| Crystal | Space group | System | Functional | Remark | Result |
|---|---|---|---|---|---|
| Rb<sub>2</sub>VCl<sub>4</sub>Br<sub>2</sub> | I4/mmm | - | mBEEF | doubtful: it includes the strain energy of another functional's geometry | E<sub>f</sub> -1.7 eV/atom |
| GaAl<sub>2</sub>P<sub>3</sub> | P31m | (10-10) face, 11.6 Å film | DFT-HSE06 | - | nearest-neighbor distance averaged over all atoms 2.335 Å; distance between the top and bottom atomic planes of the slab 9.974 Å; shortest nearest-neighbor distance 2.295 Å |
| Sr2SbAsO6 | C2/m | - | LAK | doubtful: it includes the strain energy of another functional's geometry | ΔH<sub>mix</sub> relative to SrSbO<sub>3</sub> (C2/m) and SrAsO<sub>3</sub> (C2/m) -22.90 meV atom⁻¹ |
| NiSn6Bi | C2/m | (110) surface, 3.4 Å film | DFT (LDA) | doubtful: it includes the strain energy of another functional's geometry | surface formation energy 0.7 J/m2 |